Task: estimate the DFT (r2SCAN) result for β-Ga2O3 (C2/m) with H on 2.78% of the O sites (1.6×10²¹ cm⁻³) (periodic array of neutral dopants, site beside 3 Ga (1 of them tetrahedral), at the undoped r2SCAN lattice, site symmetry m, no spin-orbit coupling) (remark: the same calculation in HSE06 missed its lab check; another form is close in energy, and other methods may prefer it).
Answer: computed ΔE_g on doping (host-like band edges) 0.221 eV

Q: What does LAK on r²SCAN geometries give for Fd-3m Si_(1−x)As_x with x = 1.85% (9.2×10²⁰ substitutional As atoms per cm³) (periodic dopants in the neutral charge state, lattice vectors of the r2SCAN-relaxed undoped host, spin-orbit effects omitted) (remark: the same calculation in HSE06 missed its lab check)?
A: The computed ΔE_g on doping (host-like band edges) is -0.013 eV.